With rev-vdW-DF2, we obtain for H adatom on Ru(10-11) a net Bader charge on the adsorbate of -0.26 e, a work function change on adsorption (one adsorbate per 0.93 nm²) of 0.01 eV and a highest harmonic wavenumber of the adsorbate of 1157 cm-1.